DFT results

Formula & Case & Theory & Remark & Minimum segregation energy over all sites, referenced to an interstitial site in bulk RhAl (negative = attractive) [eV] \\
\hline
Σ3 [1$\bar{1}$0](111) symmetric tilt grain boundary in RhAl of CsCl type, doped with C on an interstitial site & Γ = 1/0.61 atoms/nm² & DFT (PBEsol) & not checked against measurements & -2.14 \\